formula	space group	case	theory	remark	result
α-quartz SiO2	-	nearest-neighbor S_O–Hf_Si pair, charge -1, spin 1/2, about C1 symmetry, nucleus: S with 1 Si at 2.06 Å and 1 Hf at 2.42 Å, part of the defect, 2.42 Å from the atom with the most spin	DFT-HSE06	this charge is never the stable one; the isotropic part lacks core polarization	principal ³³S hyperfine value (smallest in size) -1.72 MHz; principal ³³S hyperfine value (middle in size) -2.13 MHz; principal ³³S hyperfine value (largest in size) 37.4 MHz
amorphous indium gallium zinc oxide with an atomic ratio of In:Ga:Zn = 2:3:1	-	In atom (bonded to 6 O; to 5 O without the defect; 3.56 Å from the defect) at an O vacancy with one H 2.1 Å away (charge -1; as H on metal; the missing O was bonded to 1 In and 2 Ga; the metals nearest to the vacant site are Ga at 1.6 Å, Ga at 1.6 Å, In at 2.3 Å, Ga at 3.5 Å and Ga at 3.8 Å)	HSE06 on r2SCAN geometries	such values missed their lab check, which had only other elements; a learned potential made the glass; metals trap two of the electrons, and in HSE06 such forms are almost never as stable as charge +1	quadrupole coupling C_Q of ¹¹⁵In -342 MHz
hexagonal GeO2	-	nearest-neighbor H_i–Y_Ge pair, charge 0, C1 symmetry, atom: the defect's H, with 1 O as neighbours	DFT-r2SCAN	-	on-site force constant (stiffest axis, with all other atoms held) 41.2 eV/Å²; on-site force constant (middle axis, with all other atoms held) 4.46 eV/Å²; on-site force constant (softest axis, with all other atoms held) 1.24 eV/Å²; harmonic zero-point energy with H less that with D 88 meV
O interstitial at the SiO2/Si0.5Ge0.5(001) interface (Si0.5Ge0.5 strained to Si)	-	d = 0.3 Å from interface 1 into a-SiO2, bonding: 2 Si (q = 0), 2 Si (q = -2)	DFT-HSE06	one site in one model; its rebonding leaves an atom further out short of a bond	net spin moment (charge state -1) 1 μB; length of the O atom's shortest bond, to Si (charge state -1) 1.605 Å; intrinsic atomic orbital (IAO) charge of the O atom (charge state -1) -0.92 e; largest Hirshfeld spin of one atom, on Si (charge state -1) 0.49 μB
Ti2AlN	P63/mmc	F trapped at a vacancy of Ti, F next to 1 Al and 2 Ti, including the vacancy's formation, F taken from HF with release of H2, removed Ti referred to the pure element	DFT-r2SCAN	not checked against measurements	solution energy (without zero-point energy) 2.80 eV; solution energy (with zero-point energy) 2.76 eV
the reaction MoCl5* → MoCl4* + Cl* on Si-terminated Mo3Si(110) precovered with 17.7 Mo per nm²	-	1.35 nm² cell	harmonic transition-state theory on RPBE//rev-vdW-DF2	may be too fast, as any rise to the separated fragments isn't counted; a reactant or product has no intact minimum; further bonds break past the saddle	log10 of the reaction probability per collision from the gas (300 °C) 0.0
amorphous In3GaZn2O8 with an amorphous Al2O3 overlayer	-	Al atom (bonded to 5 O at 1.85 to 1.91 Å; 2.4 Å from the defect's centre; 0.7 Å into the amorphous Al2O3 from the interface) at an O vacancy (charge +2; 0.4 Å into the amorphous Al2O3 from the interface) in a stack	PBEsol ΔSCF on HSE06 geometries	atoms' shifts narrowly missed their lab check; one small model of the interface; includes a wider rearrangement of the stack; the frozen core made Al's shifts 12% off in test molecules	core-level Al 2p binding-energy shift (relative to the same atom without the defect) 0.47 eV; initial-state part of the Al 2p shift (relative to the same atom without the defect) 0.47 eV; final-state (screening) part of the Al 2p shift (relative to the same atom without the defect) 0.00 eV
beta-Si3N4	-	nearest-neighbor V_N–O_N pair, on N bonded to 3 Si at 1.73 Å on average and N bonded to 3 Si at 1.74 Å on average, magnetization 0 μB per cell at charge +2 and 1 μB per cell at charge +1, not the lowest-energy form at charge +2	DFT-HSE06	one charge is never the lowest (negative U); the pair isn't bound at some charges	mass-weighted displacement ΔQ between the charge states (+2/+1) 3.45 amu^½ Å; largest displacement of an atom between the charge states (+2/+1) 0.45 Å
amorphous In-Zn-O with In:Zn = 1:2	-	O atom (bonded to 2 In and 2 Zn at 1.85 to 2.18 Å), pristine, quenched model 7	LAK on r2SCAN geometries	such values missed their lab check; a learned potential made the glass	quadrupole coupling C_Q of ¹⁷O -2.08 MHz
one N atom on suspended graphene with a hexavacancy whose 6 rim carbons are each passivated by one H	-	atom at the site where it lands	HSE06-D3(BJ) on r2SCAN+rVV10 geometries	bonds of the sheet break open	net spin moment 1 μB
reactant-side complex (gas-phase ligand exchange, Ga(C2H5)(CH3)2 + Al(CH3)3 → Ga(CH3)3 + Al(C2H5)(CH3)2)	-	calculated as a singlet	ωB97X-D3(BJ)	-	Al-C distance (bond that the reaction forms) 3.68 Å; Al-C Mayer bond order (bond that the reaction forms) 0.00
(0001)-oriented SiC (4H polytype) with one hydrogen atom bonded to each uppermost silicon atom	-	band of the antisymmetric C-H stretch of CH3 bonded to N (the 2nd highest in wavenumber of 3 such; 3 modes per cell) at the reacting site after the step Si-H* + Hf(NMe2)4 → Si-Hf(NMe2)3* + HNMe2, 1.0 nm² per periodic cell	DFT-PBEsol	the product may have lower forms	harmonic wavenumber (intensity-weighted mean) 2975 cm-1
clean Ru(0001)	-	ordered monolayer of the phosphonic acid C18H39O3P (R-PO(OH)2 → RPO3* + H2, R = octadecyl), 3.17 molecules/nm², 1 per cell	BEEF-vdW on rev-vdW-DF2 geometries	not checked against measurements	reaction energy per molecule (from the uncoated surface and the gas, negative if favourable) -2.47 eV; work function of the uncoated surface 5.23 eV
amorphous In-Zn oxide (In:Zn = 5:1)	-	In atom (neighbours O at 2.05, 2.08, 2.10, 2.12 and 2.17 Å; nearest metal Zn at 3.13 Å; 2.7 Å from the defect) at an O vacancy (charge +2; the missing O was bonded to 4 In; nearest metals In at 2.3 Å, In at 2.7 Å, In at 2.7 Å, In at 2.8 Å and In at 3.4 Å)	LAK on r2SCAN geometries	such values missed their lab check, which had only other elements; a learned potential made the glass	quadrupole coupling C_Q of ¹¹⁵In 257 MHz; field-gradient asymmetry η 0.53
amorphous InGaZnO4 (cooled at 3 K/ps)	-	random O atom, defect-free	r2SCAN with half a core hole	such values missed their lab check; a learned potential made the glass	centroid of the O K-edge absorption (over 528 to 548 eV, with 1 eV broadening, calibrated to ZnO's measured peak, mean over the 4 sites where it's bonded to 1 In, 1 Ga and 2 Zn) 538.80 eV; centroid of the O K-edge absorption (over 528 to 548 eV, with 1 eV broadening, calibrated to ZnO's measured peak, mean over the 3 sites where it's bonded to 1 In and 3 Zn) 538.74 eV
Al8SbAs7	F-43m	Ca on Al's site, an ordered alloy, on the 16e site with 4 As neighbours at a mean 2.48 Å, in the growth that favours it most, with chemical potentials relative to the elements of -2.23 eV for Ca and -0.54 eV for Al	r2SCAN with HSE06 band edges + a hydrogenic model with r2SCAN's band mass	not checked against measurements	formation energy with Fermi level at valence band top (charge 0) 2.58 eV
ordered In0.5Al0.5P	P-4m2, #115	C_Al, under the most favourable growth conditions for the dopant, Δμ_C = 0 eV and Δμ_Al = -1.49 eV relative to the elemental phases	r2SCAN with HSE06 band edges	an unsure finite-size correction; not checked against measurements	formation energy with Fermi level at valence band top (charge -3) 10.57 eV
reaction SiH2I2* → SiH2I* + I* on Si-terminated MnP-type RhSi(011) (axes b < a < c) precovered with 4.4 PF3 per nm²	-	slab cell with a surface area of 1.58 nm²	r2SCAN+rVV10//rev-vdW-DF2	the same calculation in rev-vdW-DF2 missed its lab check on clean surfaces' barriers	activation barrier from the adsorbed reactant 1.10 eV; reverse activation barrier from the separately adsorbed products 1.73 eV; energy of the transition state relative to the gas-phase reactant 0.68 eV
reaction Rh(EtCp)(cod)* + O* → Rh(EtCp)* + cyclo[CH(O)CH2CH2CHCHCH2CH2CH]* on Rh(100)	-	cod: 1,5-cyclooctadiene	harmonic transition-state theory on rev-vdW-DF2	this method missed its lab check on barriers; only an estimate, as no saddle converged	log10 of the backward rate constant in s⁻¹ (300 °C, per site at unit coverages) -28.4
gaseous Ga(NHMe)	-	name: (methylamido)gallium	binary-encounter-Bethe (BEB) theory on G0W0 levels//ωB97X-D3(BJ)	not checked against measurements	electron energy at the peak of the ionization cross section 72 eV
hydroxylated bixbyite In2O3(111) substrate with 3.4 × 10¹⁴ bridging OH groups/cm²	-	surface In atom (bonded to 4 O, and to Cl of the adsorbate; 1.6 Å below the adsorbate-free surface's top heavy atom) beside reacted HfCl4 (split into Cl3Hf (on In and O) and Cl (on In)), coverage 0.56 × 10¹⁴ cm⁻²	PBEsol ΔSCF on r2SCAN+rVV10 geometries	its lab check passed, but had no case like this; its calibration, in a metal, may not carry over; other products may be lower	core-level In 3d5/2 binding energy (from the vacuum level of the adsorbate-free surface, calibrated to one measured line) 448.68 eV
amorphous In-Ga-O with In:Ga = 1:5	-	In atom (bonded to 6 O; 2.56 Å from the defect) at interstitial H (charge -1; as a hydroxyl; nearest metals Ga at 2.2 Å, In at 2.6 Å, Ga at 2.8 Å, Ga at 2.8 Å and Ga at 3.1 Å)	LAK on r2SCAN geometries	such values missed their lab check, which had only other elements; a learned potential made the glass; metals trap two of the electrons, and in HSE06 such forms are almost never as stable as charge +1; includes a lasting rearrangement of the glass; the sign means little, as η is near 1	quadrupole coupling C_Q of ¹¹⁵In -110 MHz
5L MoS2 stacked AbA CaC AbA BaB AbA	-	stacking written from the bottom layer up, anion sites capitalized	rev-vdW-DF2	not checked against measurements; this method probably binds layers somewhat too strongly	interlayer binding energy (per interface) 22.71 meV/Å²
reaction Ni(CH2CHCH2)(Cp)* → Ni(CH2CHCH)(Cp)* + H* on Ni/Si-terminated NiSi(111) precovered with 2.6 H per nm²	-	slab cell with a surface area of 1.16 nm²	harmonic transition-state theory on r2SCAN+rVV10//rev-vdW-DF2	the same calculation in rev-vdW-DF2 missed its lab check on clean surfaces' barriers; the layer rearranges into a higher form than its reference, and a lower one may exist; the surface itself rearranges; may be too fast, as any rise to the separated fragments isn't counted	log10 of the forward rate constant in s⁻¹ (200 °C) 3.1; log10 of the forward rate constant in s⁻¹ (300 °C) 4.8; log10 of the forward rate constant in s⁻¹ (400 °C) 6.0
amorphous Al2SiO5	-	reaction Si-O + H2 → Si-H + H-O of one molecule with one Si-O bond, mean over 3 typical bonds	PBE0-D3(BJ) on r2SCAN+rVV10 geometries	the same calculation in r2SCAN+rVV10 missed its lab check on reaction energies; a learned potential made the glass; the search is unsure in glasses with a metal; at some sites the attacked bond doesn't fully break	reaction energy (from the free gas and the empty glass, negative if favourable) 1.43 eV
SiH2I2* on Si-terminated C54-TiSi2(111) precovered with 8.8 Si*/nm²	-	slab cell with a surface area of 1.36 nm²	rev-vdW-DF2	-	net Bader charge on the adsorbate 0.00 e; work function change on adsorption -0.22 eV; highest harmonic wavenumber of the adsorbate 2191 cm-1
Nb2N	P-31m, #162	Ga diffusing by the vacancy mechanism, replacing niobium, with a niobium-site vacancy as its partner	PBEsol on r2SCAN geometries	not checked against measurements	solute-vacancy binding energy (positive if they attract) 0.37 eV
h-BN	-	nearest-neighbor Be_B–Al_B pair, at the experimental lattice, charge +1, S = 1, approximate C1 symmetry	r2SCAN on HSE06 geometries	-	net spin on all the Al atoms 0.00 electrons; net spin on all the B atoms -0.06 electrons; net spin on all the Be atoms 0.00 electrons; net spin on all the N atoms 2.06 electrons
LuSi	Cmcm, #63	Lu_i, most stable open-site configuration found, dumbbells excluded	PBEsol + dilute-defect thermodynamics with r2SCAN vibrations	not checked against measurements	log10 of the equilibrium concentration per lattice site at 400 °C (stoichiometric crystal) -44.9; log10 of the equilibrium concentration per lattice site at 400 °C (0.2 at.% excess Lu) -31.0; log10 of the equilibrium concentration per lattice site at 400 °C (0.2 at.% excess Si) -52.2
(Mg, Zr)-codoped w-AlN with Mg on 8.33% and Zr on 8.33% of cation sites	-	ε = -3% (biaxial), (0001) film, Al40Mg4Zr4N48 SQS supercell, collective wurtzite-to-wurtzite inversion via the layered-hexagonal geometry	DFT-PBEsol	not checked against measurements	switching barrier 519.8 meV per formula unit; energy of the reversed state relative to the start, with the dopants left in place 6.7 meV per formula unit; spontaneous polarization (half the charge switched along c) 139.6 μC/cm²
HfO2 with the monoclinic P21/c structure, Sr acceptors on 6.25% of the cation sublattice, O-site vacancies (3.12%) providing charge compensation	-	εxx = εyy = +2% referred to the polar phase's (001) plane, this phase's own lowest-energy orientation, one SQS realization, Hf30Sr2O62	DFT-r2SCAN	not checked against measurements	energy relative to the polar Pca21 film -52.5 meV per formula unit
aqueous conversion of [Ga(C7H4O3)(H2O)4]⁺ (octahedral, singlet, ligand bound by 1 carboxyl O and 1 phenolic O) to [Ga(C7H5O3)(OH)(H2O)4]⁺ (octahedral, singlet, ligand bound by 1 carboxyl O, protonated at phenolic O)	-	balanced by liquid water; ligand, in any protonation state: salicylate	PBE0-D3(BJ)/SMD//B3LYP-D4 with no outer waters	not checked against measurements	standard Gibbs energy change at 25 °C 21.0 kJ/mol